crystal & symmetry & system & functional & remark & zinc-67 nuclear quadrupole coupling constant (NQCC) [MHz] & Voronoi spin population of the atom [electrons] \\
\hline
alpha-Al2O3 & R-3c & Si on Al's site next to Zn on Al's site, charge +1, spin 1/2, about C1 symmetry, nucleus: Zn with 6 O at 1.92 to 2.24 Å, part of the defect, 2.07 Å from the atom with the most spin & r2SCAN on HSE06 geometries & - & -29.7 & 0.146 \\
InGaZnO4 & P2/m & W on In's site next to a vacancy of Ga, Ga and Zn ordered in rows, charge -1, spin 1/2, on the In site with 6 O at a mean 2.19 Å, about C1 symmetry, nucleus: Zn with 4 O at 1.96 to 2.01 Å, 3.62 Å from the atom with the most spin & r2SCAN on HSE06 geometries & sensitive to the k-mesh & 6.65 & 0.002 \\
zinc(II) oxide & - & N substitutional on O complexed with a Cu substitutional on Zn, charge -1, spin 1/2, about C3v symmetry, nucleus: Zn with 4 O at 1.95 to 1.99 Å, 3.22 Å from the atom with the most spin, mean of 6 alike & PBEsol on HSE06 geometries & - & -4.90 & 0.000 \\
aluminum nitride & - & Zn substitutional on Al complexed with a Ca substitutional on Al, charge +1, spin 3/2, about Cs symmetry, nucleus: Zn with 4 N at 1.97 to 2.07 Å, part of the defect, 3.96 Å from the atom with the most spin & r2SCAN on HSE06 geometries & a state with opposed spins is lower; the ground state is unsure & 32.2 & 0.053 \\
hexagonal lanthana & P$\bar{3}$m1 & Zn substitutional on La, charge -2, spin 1/2, about Cs symmetry, nucleus: Zn with 3 O at 2.13 to 2.14 Å, part of the defect and with the most spin & r2SCAN on HSE06 geometries & this charge is never the stable one & 6.19 & 0.474 \\
zinc-blende SiGe & F-43m & interstitial Zn, an ordered alloy, charge +1, spin 1/2, about Td symmetry, nucleus: Zn with 4 Si at 2.50 Å and 6 Ge at 2.83 Å, part of the defect and with the most spin & PBEsol on HSE06 geometries & another electronic state than HSE06's; not a gapped ground state in this method & 0.00 & 0.001 \\